Calculated properties

| compound | space group | theory | volume [Å³/atom] |
|---|---|---|---|
| HfZnNi | I4mm | PET-OMat-S (machine-learned potential) | 15 |
| SrRu2O6 | P-31m | PBEsol0 | 13 |
| Ir5Pt | P4/mmm | hybrid DFT (HSE06) | 14 |
| TiTaNb | I4mm | PET-OMat-S (machine-learned potential) | 18 |